Simulation summary

An In atom (bonded to 6 O; 3.83 Å from the defect) at interstitial H (charge -1; as H on metal; nearest metals In at 1.8 Å, Ga at 1.9 Å, Ga at 2.5 Å, Ga at 2.8 Å and In at 3.8 Å) in amorphous InGaZnO4 (cooled at 3 K/ps) was studied in HSE06 on r2SCAN geometries (remark: such values missed their lab check, which had only other elements; a learned potential made the glass; usually not the lowest form at this charge; includes a lasting rearrangement of the glass), where its quadrupole coupling C_Q of ¹¹⁵In equals 204 MHz.